Simulation summary

monoclinic hafnia, N at the O position next to Ti at the Hf position, charge +2, spin 1/2, on the O site with 3 Hf at a mean 2.08 Å, about C1 symmetry, nucleus: O with 1 N at 1.37 Å, 2 Hf at 2.23 to 2.26 Å and 1 Ti at 2.26 Å, 1.37 Å from the atom with the most spin; HSE06; isotropic ¹⁷O hyperfine coupling a -11.7 MHz; axial ¹⁷O hyperfine coupling b (A∥ = a + 2b) -20.1 MHz; quadrupole coupling eQVzz/h of ¹⁷O -11.4 MHz; field-gradient asymmetry η 0.42; net spin on the atom (in its Voronoi cell) 0.114 electrons; net s spin on the atom (in its PAW sphere) 0.002 electrons
monoclinic zirconium dioxide [P2_1/c], Hf at the Zr position next to N at the O position, charge 0, spin 1/2, on the O site with 3 Zr at a mean 2.09 Å, about C1 symmetry, nucleus: O with 3 Zr at 2.05 to 2.15 Å, 2.83 Å from the atom with the most spin; PBEsol on HSE06 geometries (remark: this charge is never the stable one); isotropic ¹⁷O hyperfine coupling a -4.30 MHz; axial ¹⁷O hyperfine coupling b (A∥ = a + 2b) -5.80 MHz; net spin on the atom (in its Voronoi cell) 0.037 electrons